Iron diffusion by exchange with a vacancy in orthorhombic RhSi (Pnma) (on Rh's site, paired with a vacancy of Rh, axes b < a < c) was studied in RPBE on r²SCAN geometries, where its magnetic moment of Fe at the transition state equals 1.38 μB. Interstitial iron diffusion in hexagonal AlTi2C (P63/mmc) was studied in RPBE on r²SCAN geometries, where its Fe magnetic moment in the lowest-energy configuration equals 1.72 μB. Within RPBE on r²SCAN geometries, interstitial iron diffusion in cubic CoSi2 (Fm-3m) is found to have a magnetic moment of Fe at the transition state of 1.54 μB. Within optB86b-vdW on r²SCAN geometries, iron at the vanadium position (Fe_V) in trigonal V2N (P-31m) is found to have a Fe magnetic moment of 1.74 μB. Substitutional Fe solute on the Pt site at a coherent (111) twin boundary in cubic Pt (Fm-3m) was studied in DFT (r2SCAN), where its m_Fe at the fault-plane nearest site equals 3.51 μB and its magnetic moment of Fe far from the fault equals 3.51 μB.